Calculated properties

Compound; Symmetry; System; Functional; Result
Zr2NiZn; P4/mmm; -; AM05; cell volume per atom 17 Å³/atom
orthorhombic CrNi5; Cmmm, orthorhombic; with the lattice vectors of WNi5; r2SCAN+rVV10; "density of states within about 0.2 eV of the Fermi energy 1.045 states/eV per atom; spin polarization near the Fermi level 8.18 %; maximum atom-resolved spin moment 2.601 Bohr magnetons"
trigonal LiScS2; P-3m1, trigonal; -; PET-OMat-S+D3(BJ) (machine-learned potential); enthalpy of formation -1.9 eV per atom
tetragonal ordered K0.5Na0.5LiSe; P4mm, tetragonal; -; DFT-PBEsol; bulk modulus 28 GPa
TiVN; P4/mmm; -; PET-OMat-S (machine-learned potential); enthalpy of formation -1.1 eV per atom
orthorhombic InGaS3; Cmc21, orthorhombic; -2% uniaxial deformation along [100]; MACE-MPA-0+D3(BJ) (machine-learned potential); softest optical mode frequency at q = 0 (negative if unstable) 45.18 cm⁻¹
tetragonal CuInSnSe4; I-4, tetragonal; -; DFT-HSE06; cell volume per atom 27 Å³/atom
rhombohedral Ag2Ni3Sn2; R-3m, rhombohedral; -; DFT-HSE06; calculated bandgap 0.0 eV